1. Cu4Au (space group Immm), neutral copper vacancy (VCu) (next to 4 Au and 8 Cu), 35-site supercell: DFT-PBEsol DOS within ~0.4 eV of E_F 0.300 states/eV per atom
2. AlPt2CaSi (space group P4/nmm), neutral platinum vacancy (VPt) (4-fold site), 30-site supercell: r2SCAN+SOC DOS within ~0.4 eV of E_F 0.469 states/eV per atom
3. OsCoAcO6 (space group P312): r2SCAN+rVV10 DOS within ~0.4 eV of E_F 0.299 states/eV per atom, spin polarisation near the Fermi level 97.45 %, largest atomic spin magnetic moment 1.126 μB
4. Sn3Ge7Si2 (space group P3m1), antimony incorporated on the tin sublattice (SbSn) (next to 1 Ge and 3 Sn), 1 of 9 replaced: DFT-PBEsol DOS within ~0.4 eV of E_F 0.226 states/eV per atom
5. ZnPtRhHf (space group I-4m2): DFT-HSE06 DOS within ~0.4 eV of E_F 0.234 states/eV per atom
6. CoSi (space group P2_1/c), manganese incorporated on the cobalt sublattice (MnCo), 1 of 16 replaced: BEEF-vdW DOS within ~0.4 eV of E_F 0.367 states/eV per atom, spin polarisation near the Fermi level -12.04 %, M_tot per cell 1.167 μB, largest atomic spin magnetic moment 0.592 μB
7. BiInSc4N2 (space group P-6m2): MVS DOS within ~0.4 eV of E_F 0.446 states/eV per atom
8. AlPd6Y (space group P4/mmm), neutral yttrium vacancy (VY), 32-site supercell: DFT-PBEsol DOS within ~0.4 eV of E_F 0.792 states/eV per atom
9. tetragonal FeSi2: optB86b-vdW DOS within ~0.4 eV of E_F 0.423 states/eV per atom
10. AuPd9Mg2 (space group P4/mmm): DFT-r2SCAN DOS within ~0.4 eV of E_F 0.821 states/eV per atom
11. AgAu6V (space group P4/mmm): DFT-HSE06 (remark: doubtful: the cells may be in different spin or electronic states, so their differences needn't come from the stated change) DOS within ~0.4 eV of E_F 0.337 states/eV per atom, largest atomic spin magnetic moment 2.829 μB
12. Al6Au2Pd (space group C2/m), neutral aluminum vacancy (VAl) (next to 6 Al, 2 Au and 2 Pd), 45-site supercell: DFT-PBEsol DOS within ~0.4 eV of E_F 0.344 states/eV per atom
13. BiCuMg14 (space group P-6m2): DFT-PBEsol DOS within ~0.4 eV of E_F 0.400 states/eV per atom
14. ZnIrSrO5 (space group C2/c), neutral oxygen vacancy (VO) (site 1 of 3), 32-site supercell: DFT (LDA) DOS within ~0.4 eV of E_F 0.593 states/eV per atom, M_tot per cell 0.005 μB, largest atomic spin magnetic moment 0.001 μB
15. Ag2Pd7Sr3 (space group C2/m), gold incorporated on the silver sublattice (AuAg), 1 of 6 replaced: DFT-HSE06 DOS within ~0.4 eV of E_F 0.235 states/eV per atom
16. Fe2SrNAs (space group Cmcm), phosphorus incorporated on the arsenic sublattice (PAs), 1 of 6 replaced: DFT-HSE06 DOS within ~0.4 eV of E_F 0.253 states/eV per atom, spin polarisation near the Fermi level -6.13 %, M_tot per cell 44.06 μB, largest atomic spin magnetic moment 3.286 μB